Computed values

formula  space group  functional  volume [Å³ per atom]
HfTiNbN3  P3m1  DFT (r2SCAN)  10.6